First-principles data

Task: estimate the r²SCAN result for cubic ordered ScTe<sub>0.75</sub>Se<sub>0.25</sub> [Pm-3m].
Answer: density 5.455 g/cm³, mean distance to the nearest neighbour 2.901 Å, lattice constant a 5.802 Å, mean distance from Se to its 6 nearest neighbours 2.901 Å and mean distance from Te to its 6 nearest neighbours 2.901 Å

Q: What does r²SCAN give for hexagonal RuSeTeZr<sub>6</sub> [P-6]?
A: The density is 7.582 g/cm³, the mean distance to the nearest neighbour is 2.783 Å, the lattice constant a is 7.750 Å, the lattice constant c is 3.599 Å, the mean distance from Te to its 9 nearest neighbours is 3.021 Å and the mean distance from Se to its 9 nearest neighbours is 2.889 Å.